Computed values

Crystal, Space group, Functional, Result
ludwigite-type Ni2CrO2(BO3), -, r2SCAN+U, maximum local moment m_max 2.44 μB; μ_0M_s 0.00 T; ferromagnetic stabilization energy relative to the lowest competing magnetic order -22 meV per magnetic atom
ScHfSi2, No. 38, r2SCAN meta-GGA, product of bulk resistivity and electron mean free path 19.2 10⁻¹⁶ Ω m²; resistivity times electron mean free path along the axis where the product is smallest 11.3 10⁻¹⁶ Ω m²; worst-axis ρλ product 30.5 10⁻¹⁶ Ω m²; degree of current spin polarization (negative when minority-spin dominated) 0.00 %
CuMg2AlSe4(110) surface, No. 31, r2SCAN+rVV10, surface energy γ 0.5 J/m^2
AgCdGaTe3, No. 8, HSE06 hybrid DFT, theoretical band-gap energy 0.7 eV
Mg3Rh3Sn, No. 160, r2SCAN meta-GGA, mean atomic volume 17 Å³ per atom
CaNd6Se8, No. 225, r2SCAN meta-GGA, "electrical resistivity due to phonon scattering at room temperature in the direction of highest conductivity, calculated with r²SCAN 31.62 μΩ·cm"
Zr4Ga2S(31-1) surface, No. 12, r2SCAN meta-GGA, vacuum work function 4.0 eV
NiB4O7, No. 63, r2SCAN+U, magnetic moment per atom 0.0 μB per atom